Formula, Symmetry, Functional, Volume [Å^3/atom]
La2RuAlO6, Fm-3m, MACE-MPA-0 (machine-learned potential), 11.9
Nd3NiGaSe7, P63, GGA-PBE, 25.0